According to DFT-PBEsol, Hf$_5$PtZn$_4$ (P4/mmm, No. 123) has a lowest Γ-point phonon frequency excluding acoustic modes (imaginary reported as negative) of 48.20 cm⁻¹. At the DFT-PBEsol level, CoCu$_2$Al$_2$ (I4mm, No. 107) shows a lowest Γ-point phonon frequency excluding acoustic modes (imaginary reported as negative) of 140.6 cm⁻¹. At the DFT-PBEsol level, Hf$_2$Zr$_3$N$_5$ (I4/mmm, No. 139) shows a lowest Γ-point phonon frequency excluding acoustic modes (imaginary reported as negative) of 103.5 cm⁻¹. According to PET-OMAD-S (machine-learned potential), Pd8AuSn2 (C2/m) has a lowest Γ-point phonon frequency excluding acoustic modes (imaginary reported as negative) of 74.84 cm⁻¹. At the DFT-PBEsol level, Sr2AuN (P21/m) shows a lowest Γ-point phonon frequency excluding acoustic modes (imaginary reported as negative) of 40.72 cm⁻¹. At the PET-OMat-S (machine-learned potential) level, Ti$_2$Cu$_3$Al (Cmmm, No. 65) shows a lowest Γ-point phonon frequency excluding acoustic modes (imaginary reported as negative) of 62.56 cm⁻¹. According to EAM (force field), Ta$_5$Mo (C2/m, No. 12) has a lowest Γ-point phonon frequency excluding acoustic modes (imaginary reported as negative) of 83.91 cm⁻¹. At the DFT-PBEsol level, Sc$_4$Ag$_2$ZnGa (R$\bar{3}$m, No. 166) shows a lowest Γ-point phonon frequency excluding acoustic modes (imaginary reported as negative) of 61.77 cm⁻¹. At the MACE-MPA-0 (machine-learned potential) level, NiAl$_5$ (P$\bar{3}$m1, No. 164) shows a lowest Γ-point phonon frequency excluding acoustic modes (imaginary reported as negative) of 70.21 cm⁻¹. According to Stillinger-Weber (force field), Hg$_3$Zn$_2$Te$_5$ (C2, No. 5) has a lowest Γ-point phonon frequency excluding acoustic modes (imaginary reported as negative) of 54.48 cm⁻¹. At the PET-OMat-S (machine-learned potential) level, CaCo$_2$B$_2$N (I4/mmm, No. 139) shows a lowest Γ-point phonon frequency excluding acoustic modes (imaginary reported as negative) of 173.8 cm⁻¹. At the SevenNet-0+D3(BJ) (machine-learned potential) level, MgHgS$_2$ (Pmc2$_1$, No. 26) shows a lowest Γ-point phonon frequency excluding acoustic modes (imaginary reported as negative) of 26.43 cm⁻¹.